When [Cr(C6H4O2)(OH)(H2O)3](aq) (octahedral, quartet, ligand bound by 2 phenolic O; ligand, in any protonation state: catecholate) is calculated with B3LYP-D4/C-PCM with no outer waters, the O–H bond length for the most positively charged H is 0.972 Å, the ZPVE is 457.4 kJ/mol and the number of atoms coordinated to Cr is 6.
We ran transition-state theory on RPBE//r2SCAN+rVV10 on the reaction N-H* + N-InMe2* → (N)2InMe* + CH4 (later ligand exchange; following N-H* + InMe3 → N-InMe2* + CH4; the grafted In is bonded to one N and two NH2 of the surface) on (0001) surface of β-Si3N4 covered with NH2 (6.0 nm⁻²) and NH (6.0 nm⁻²) (calculated in a cell of 1.50 square nanometers) (remark: r2SCAN+rVV10 missed its lab check on barriers) and found that its decimal log of the per-second rate constant for surmounting the reaction barrier at 100 °C is -2.1, its decimal log of the per-second rate constant for surmounting the reaction barrier at 200 °C is 1.0, its decimal log of the per-second rate constant for surmounting the reaction barrier at 300 °C is 3.1 and its decimal log of the per-second rate constant for surmounting the reaction barrier at 400 °C is 4.5.
When the B(Ge)-Bi(Ge) associate in Ge-I (at the measured lattice, charge 0, C3v symmetry, atom: the defect's B, with 3 Ge and 1 Bi as neighbours) is calculated with r²SCAN, the highest single-atom vibrational wavenumber with all other atoms frozen is 543 cm^-1, the Einstein wavenumber along the intermediate principal axis (all other atoms fixed) is 543 cm^-1 and the lowest principal Einstein frequency of the atom with the rest of the lattice held fixed is 455 cm^-1.
We ran r2SCAN with HSE06 band edges on Rh on Ti's site in rhombohedral BaTiO3 (space group R3m) (remark: less sure for a partly filled d or f shell; a charge may not be stable; the host's gap is unsure) and found that its ε(+/0) − E_v is 1.40 eV, its E_c − ε(+/0) is 2.56 eV, its ε(0/−) − E_v is 1.58 eV and its E_c − ε(0/−) is 2.38 eV.
We ran HSE06 on r2SCAN geometries on a Ga atom (bonded to 4 O; 2.96 Å from the defect) at interstitial H (charge -1; as a hydroxyl; nearest metals In at 2.6 Å, Ga at 2.8 Å, In at 2.9 Å, Ga at 3.0 Å and In at 3.1 Å) in amorphous 2:3:1 indium-gallium-zinc oxide (remark: such values missed their lab check; a learned potential made the glass; metals trap two of the electrons, and in HSE06 such forms are almost never as stable as charge +1; includes a lasting rearrangement of the glass) and found that its ⁷¹Ga C_Q is 20.0 MHz.
When an individual antimony atom on otherwise adsorbate-free silicon (100) with rows of buckled dimers forming a p(2×2) structure (not reacted with the substrate) is calculated with HSE06+D3(BJ)//r2SCAN+rVV10 (remark: the same calculation in r2SCAN+rVV10 missed its lab check; the intact adatom is only metastable), the adsorption energy relative to the isolated gas-phase atom (positive = exothermic) is 3.03 eV.
We ran rev-vdW-DF2 on an adlayer of cod on Ir(100) (1.19 nm² cell, cod: 1,5-cyclooctadiene) (remark: not checked against measurements; a forced packing, past saturation) and found that its average E_ads at 4.2 adsorbates/nm², negative for exothermic adsorption is -0.79 eV.
When the reaction of SiH3N(CH3)2 with Si2Cl6 to form SiH3SiCl3 and SiCl3N(CH3)2 in the gas phase is calculated with ωB97M-V//ωB97X-D3(BJ) (remark: not checked against measurements), the heat of reaction ΔH at 298 K is -37.2 kJ/mol, the reaction Gibbs energy Δ_rG at 100 °C and 1 bar is -43.0 kJ/mol, the reaction Gibbs energy Δ_rG at 200 °C and 1 bar is -45.0 kJ/mol, the reaction Gibbs energy Δ_rG at 300 °C and 1 bar is -47.1 kJ/mol and the reaction Gibbs energy Δ_rG at 400 °C and 1 bar is -49.3 kJ/mol.
When an ordered monolayer of the amine C18H39N (R-NH2 → RNH2*, R = octadecyl) on bare Re(0001) (5.08 molecules per nm², 1 per cell) is calculated with r2SCAN+rVV10 on rev-vdW-DF2 geometries (remark: not checked against measurements), the per-molecule reaction energy ΔE_r (from the uncoated surface and gaseous reactant, ΔE_r < 0 favorable) is -2.39 eV and the work function of the bare surface is 5.16 eV.
We ran GGA-PBEsol on diffusion of the interstitial O in bulk fluorite CoSi2 (remark: not checked against measurements) and found that its migration energy (E_m) is 0.89 eV.
When the Ca(Hf)-Cu(i) associate in m-HfO2 (charge +2, spin 1/2, about C1 symmetry, nucleus: Cu with 4 O at 1.80 to 1.83 Å, 1 Ca at 2.56 Å and 1 Hf at 2.60 Å, part of the defect, 3.86 Å from the atom with the most spin) is calculated with DD-PBE0 on HSE06 geometries (remark: transition-metal guests' couplings missed their lab check), the copper-63 isotropic hyperfine parameter is -2.22 MHz and the dipolar ⁶³Cu hyperfine coupling A_dip (A∥ = A_iso + 2A_dip) is 0.21 MHz.
When a C atom (in C8H17N2Ni; bonded to H, N and 2 C; C-N 1.46 Å, C-C 1.52 to 1.53 Å) of the adsorbed product of the step O-H* + Ni(iPr-amd)2 → O-Ni(iPr-amd)* + HiPr-amd (iPr-amd = N,N'-diisopropylacetamidinato) on α-cristobalite SiO2(101) with 4.9 single silanols per nm² (coverage 0.61 per nm²) is calculated with HSE06 ΔSCF on r2SCAN+rVV10 geometries (remark: its lab check passed, but had no case like this; the product may have lower forms), the C 1s binding energy (referenced to the vacuum level of the adsorbate-free surface, calibrated to one measured line) is 291.90 eV.
We ran r²SCAN on Al3 Ti1 (space group No. 139) (D0₂₂-type, [110] shear on (001), only the resolved shear stress nonzero) and found that its minimum acoustic wave modulus ρv_min² (14% shear strain) is 33.7 GPa and its minimum acoustic wave modulus ρv_min² (17.5% shear strain) is 25.5 GPa.
We ran rev-vdW-DF2 on the reaction Ru(tmm)(CO)3* → Ru(CH2C(CH)CH2)(CO)3* + H* on Al-terminated RuAl(100) precovered with 1.9 tmm per nm² (1.61 nm² cell, tmm: trimethylenemethane) (remark: this method missed its lab check on clean surfaces' barriers; it binds differently on the clean surface) and found that its TS energy shift, covered minus clean surface, gas-referenced is -0.10 eV.
We ran PBEsol ΔSCF on r2SCAN geometries on the Be(Ga)-S(O) associate in beta-Ga2O3 (charge +3, on the O site with 4 Ga at 1.87 to 2.07 Å and the Ga site with 6 O at 1.94 to 2.07 Å, atom: S with 2 O at 1.58 to 1.59 Å, 1 Be at 2.12 Å and 1 Ga at 2.48 Å, part of the defect) (remark: such values missed their lab check, which had only other elements) and found that its S 2p core-level shift with respect to S_O in the 0 charge state is 5.31 eV.
When a vacancy of P next to interstitial H in zinc-blende InP (space group F-43m) (charge +1, spin 1/2, about Cs symmetry, nucleus: H with 2 In at 2.03 Å, part of the defect, 3.34 Å from the atom with the most spin) is calculated with HSE (remark: this charge is never the stable one), the ¹H HFC A_xx (principal value of smallest magnitude) is 44.6 MHz, the intermediate-magnitude principal value of the ¹H hyperfine tensor is 45.1 MHz and the ¹H HFC A_zz (principal value of largest magnitude) is 52.6 MHz.